First-principles data

Compound  Space group  Case  Functional  Result
hexagonal TlBeF3  #189  -  HSE06  theoretical energy gap 5.4 eV
hexagonal potassium bismuthide  #194  -  a fit to the RPA's screening (on r2SCAN's bands)  inverse screening length 0.96 Å⁻¹
monoclinic Na5InS4  #5  -  r²SCAN  ΔE_f -1.2 eV/atom
cubic Li2CaPb  #225  -  r2SCAN+rVV10  crystal density 5.14 g/cm3; energy relative to competing phases -43 meV atom⁻¹; cohesive energy 2.66 eV/atom; density of states at the Fermi level 0.02 per eV per atom
monoclinic LiAgCoF6  #7  -  r²SCAN  theoretical energy gap 0.7 eV
trigonal Sr2Cu3Fe3O8  #147  -  r²SCAN  ΔE_f -1.6 eV/atom
monoclinic W2MoTe6  #8  -  r2SCAN+rVV10  volume per atom 26 Å^3/atom
orthorhombic indium(III) telluride (In2Te3)  #58  -  r2SCAN+rVV10  net magnetization 0.0 μB/atom
NaZnH3  C2/c  -  r²SCAN  volume per atom 12 Å^3/atom
trigonal SrZnBiH  #156  -  HSE06  theoretical min. direct gap 1.07 eV; crystal density 6.65 g/cm3; energy relative to competing phases -68 meV atom⁻¹
RbKTe2  P-62m  -  r²SCAN  theoretical energy gap 0.7 eV
cubic MoAl4  #229  -  r²SCAN  theoretical energy gap 0.2 eV
trigonal potassium hexafluorohafnate (K2HfF6)  #164  -  HSE06  ΔE_f -3.6 eV/atom
tetragonal Tl2MgO4  #91  -  HSE06  ΔE_f -1.2 eV/atom
orthorhombic TlCuMn2Te3  #38  -  r2SCAN+rVV10  ΔE_f -0.3 eV/atom
triclinic Ba9Ni  #1  -  GGA-PBEsol  volume per atom 53 Å^3/atom
triclinic CsHgSF  #2  -  HSE06  net magnetization 0.0 μB/atom
orthorhombic K2Mg3SiP4  #21  -  r²SCAN  theoretical energy gap 1.6 eV
monoclinic La2Nb2N5F  #8  -  r2SCANh  ΔE_f -1.9 eV/atom
RbNaNi2F6  P4mm  -  r2SCAN+U  volume per atom 13 Å^3/atom
orthorhombic HfIrAl  #62  -  PBEsol, fully quasi-harmonic  fully quasi-harmonic average linear thermal expansivity at 300 K using the PBEsol functional 6.9 10⁻⁶/K
RbLaMg4As4  C2/c  -  HSE06  theoretical min. direct gap 1.74 eV
hexagonal elpasolite Cs2NaFeF6  -  -  GGA-PBE  ΔE_f -2.6 eV/atom
Rb3CuO2I  Fmmm  -  r2SCAN+rVV10  ΔE_f -1.2 eV/atom
KNiO2  P212121  transition: Néel  r2SCAN+U fit to orders  Curie-Weiss temperature from energy mapping -783 K; magnon bandwidth from energy mapping 136 meV; magnon velocity v_m by energy-mapping analysis 39.9 km/s
orthorhombic NaCaPt2As2  #26  -  r²SCAN  theoretical energy gap 0.0 eV
monoclinic Co2Sc3F15  #10  -  r2SCAN+U  crystal density 2.80 g/cm3; energy relative to competing phases 24 meV atom⁻¹
orthorhombic CuPtO2  #47  -  GGA-PBE  net magnetization 0.0 μB/atom
CaRu3B2  P6/mmm  -  r²SCAN  ΔE_f -0.3 eV/atom
tetragonal LaGa2Ge2  #139  nonmagnetic calculation  r²SCAN  ΔE_f -0.4 eV/atom
InCl  Fm-3m  -  r²SCAN  net magnetization 0.0 μB/atom
Pb2PtI6  P21/c  -  r2SCAN+rVV10  crystal density 6.37 g/cm3; energy relative to competing phases 73 meV atom⁻¹; cohesive energy 2.81 eV/atom